Computed values

Q: What does PBEsol give for the (110) surface of Mg-Hf-Ni-Cu compound MgHfNiCu in F-43m (4.4 Å slab)?
A: The density of states within about 0.2 eV of the Fermi level is 0.858 states/eV per atom.

Task: estimate the PBEsol result for the (100) surface of Ti2Zn5Si (titanium zinc silicide) in Pbam (8.2 Å slab).
Answer: density of states within about 0.2 eV of the Fermi level 0.664 states/eV per atom